Calculations on GB diffusion of Pt in fcc Cu, Σ9 (221)[1-10] symmetric tilt boundary with r²SCAN (remark: this method missed its lab check; may depend on the cell's width) yield an activation energy for migration of the Pt interstitial or interstitialcy along [11-4] of 0.97 eV.